BaAu2F8 (#82) was studied in r²SCAN, where its maximum e_33 over all directions equals 0.21 C/m2, its hydrostatic charge coefficient d_h (absolute value) equals 0.0 pC/N, its largest squared electromechanical coupling coefficient for thickness vibration equals 2.3 %, its maximum TSM electromechanical coupling k² equals 7.0 %, its largest thin-film piezoelectric coefficient e_31,f equals 0.29 C/m2 and its max. energy harvesting FoM equals 1.7 GPa.
langasite-type Sr3Ga3TaSi2O14 was studied in r²SCAN, where its maximum e_33 over all directions equals 0.39 C/m2, its maximum d_33 over all directions equals 4.3 pC/N, its maximum piezoelectric strain constant in shear equals 8.7 pC/N, its hydrostatic charge coefficient d_h (absolute value) equals 0.0 pC/N, its maximum longitudinal piezoelectric voltage coefficient g_33* equals 41.2 mV m/N and its largest squared electromechanical coupling coefficient for thickness vibration equals 1.0 %.